Calculated properties

gaseous SiPhCl2, name: dichloro(phenyl)silicon
functional: ωB97M-V//ωB97X-D3(BJ)
Si 3p contribution to the orbital from which the electron is removed in vertical ionisation: 40 %
Cl 3p contribution to the orbital from which the electron is removed in vertical ionisation: 20 %
Si 3s contribution to the orbital from which the electron is removed in vertical ionisation: 18 %
C 2p contribution to the orbital from which the electron is removed in vertical ionisation: 16 %
RMS radius of the vertically ionized orbital: 2.1 angstrom

Si(100)-(2×1):F with one F per dimer atom, etch step (*Si)SnF3 + HF(g) → *SiH + SnF4(g) (HF breaking the last Sn-Si back bond; once the site has reacted with 2 F2; Sn in place of the reacting Si atom), 1.18 nm² surface cell
functional: r2SCAN+rVV10
remark: may include the relief of strain in an etched pit
newly formed Si–H bond distance in the product state: 1.48 angstrom

protolytic elimination of HCl from TiCl$_{4}$ + CH$_{3}$OH to form Ti(CH$_{3}$O)Cl$_{3}$ in the gas phase
functional: transition-state theory with Eckart tunneling on CCSD(T)//ωB97X-D3(BJ)
remark: the same calculation in ωB97M-V missed its lab check on rates; its basis overbinds saddles with such heavy atoms, so the barrier is probably too low
log10 of the bimolecular rate constant in cm³/(molecule·s) at 100 °C (high-pressure limit): -16.6
log10 of the bimolecular rate constant in cm³/(molecule·s) at 200 °C (high-pressure limit): -16.0
log10 of the bimolecular rate constant in cm³/(molecule·s) at 300 °C (high-pressure limit): -15.5
log10 of the bimolecular rate constant in cm³/(molecule·s) at 400 °C (high-pressure limit): -15.1

Si-terminated C54 TiSi$_{2}$(111) slab with Sc substituted at one Si site 4.4 Å below the surface, lattice parameters a < b < c
functional: RPBE on rescaled rev-vdW-DF2 geometries
remark: the same calculation in rev-vdW-DF2 missed its lab check on pure metals; the clean surface is partly reconstructed
substitution energy of Sc for Si relative to bulk Sc and bulk Si: 1.01 eV

gaseous TaHF4⁺, doublet, rearranged, cation of: tetrafluorohydridotantalum
functional: ωB97X-D3(BJ)
ZPE: 0.487 eV
lowest harmonic frequency: 90 cm-1
maximum harmonic wavenumber ν̃_max: 3868 cm-1

gas-phase reaction TiCl$_{2}$Br⁻ → TiClBr⁻ + Cl
functional: ωB97M-V//ωB97X-D3(BJ)
remark: not checked against measurements; a ground state's spin is unsure
D(0 K): 5.31 eV

gaseous trifluoroacetic acid (CF3COOH), O atom (bonded to C), free gas-phase molecule
functional: r2SCAN+rVV10
O-C bond distance: 1.19 angstrom

substitutional Mo on Ni sites at the (110) twin boundary of MnP-type NiSi, Ni substitutional site, 2.7 Å off the boundary plane, 1 solute/0.68 nm²
functional: DFT (r2SCAN)
remark: not checked against measurements
solute binding energy relative to a substitutional site in bulk NiSi, negative if bound: -0.22 eV